amorphous SiO$_2$ terminated with free OH groups at 1.4 per nm², etch step (*O)2SiF2 + H2O(g) → (*O)SiF2(OH) + *OH (H2O breaking the Si-O back bond; once the site has reacted with 1 HF), site: Si, initial bonds: F 1.58 Å, F 1.58 Å, O 1.59 Å, O 1.60 Å, bond broken: 1.60 Å, cell area: 1.45 nm² by r2SCAN+rVV10 (remark: this method missed its lab check on barriers; one patch of a glass that a learned potential made; one site of one small amorphous model; the surface is metastable, as it has a lower form) → ΔE‡ relative to the adsorbed reactants 1.07 eV, TS energy relative to isolated reactants 0.62 eV, E$_a$ (reverse) 0.73 eV, effective barrier (largest energy rise from an earlier to a later state along the pathway) 1.07 eV
(2×1) Si(100) with H on every dimer atom, one each, etch step (*Si)2SiCl2 → the surface without it + SiCl2(g) (SiCl2 leaving; once the site has reacted with 1 HCl), A = 1.18 nm² per surface cell by HSE06-D3(BJ)//r2SCAN+rVV10 with a ωB97M-V cluster correction (remark: r2SCAN+rVV10 missed its lab check on barriers; a spin crossing wasn't calculated; its electronic state is in doubt; the saddle may be that of another motion) → activation energy 3.05 eV, E$_a$,rev (from the adsorbed products) 0.05 eV